Simulation summary

- reduced-density amorphous InGaZnO4 (ρ = 4.75 g cm⁻³), O atom (bonded to 2 In and 2 Zn; 3.71 Å from the defect) at interstitial H (charge -1; as H on metal; nearest metals Ga at 1.6 Å, Zn at 2.1 Å, Ga at 3.2 Å, Zn at 3.4 Å and In at 3.7 Å): HSE06 on r2SCAN geometries (remark: such values missed their lab check; a learned potential made the glass; usually not the lowest form at this charge) ¹⁷O quadrupolar coupling constant C_Q -1.30 MHz